β-Ga₂O₃ (001) contacted by WN / r²SCAN / specific interface energy γ_i 0.45 J m⁻²